Task: estimate the LAK ΔSCF on r²SCAN geometries result for a Zn atom (neighbours O at 1.91, 1.94 and 1.95 Å; nearest metal Ga at 3.02 Å; 3.47 Å from the defect) at interstitial H (charge +1; as a hydroxyl; nearest metals Zn at 2.6 Å, Zn at 2.6 Å, In at 2.8 Å, In at 2.9 Å and Ga at 3.2 Å) in InGaZnO4 in a low-density amorphous state at 5.24 g/cm³ (remark: not checked against measurements; a learned potential made the glass; without the cell's charged background, about 0.2 eV higher per unit of positive charge).
Answer: Zn 2p binding energy relative to the average for zinc in the defect-free film 0.70 eV